Computed values

CdMgB4 in Pmma | r2SCAN+D4 (remark: doubtful: it includes the strain energy of another functional's geometry) | relative energy vs. Pmmm ordering: 6.204 meV/atom
InScY2N4 in Pmm2 | vdW-DF3-opt1 (remark: doubtful: it includes the strain energy of another functional's geometry) | relative energy vs. Pmmm ordering: -17.40 meV/atom
GaAlMo4W2 in P-1, P-1 configuration | r2SCAN+SOC (remark: doubtful: it includes the strain energy of another functional's geometry) | relative energy vs. Pmmm ordering: -0.697 meV/atom